Computed values

r2SCAN ΔSCF on r2SCAN+rVV10 geometries gives a surface Cu atom (bonded to 12 Cu; 2.0 Å below the surface's top heavy atom; one of 16 alike) of clean (111) surface of copper a core-level Cu 2p3/2 binding energy (from the Fermi level, calibrated to one measured line) of 932.77 eV, a core-level Cu 2p3/2 binding-energy shift (relative to the substrate's own line) of -0.03 eV, an initial-state part of the Cu 2p3/2 shift (relative to the substrate's own line) of -0.05 eV and a final-state (screening) part of the Cu 2p3/2 shift (relative to the substrate's own line) of 0.02 eV.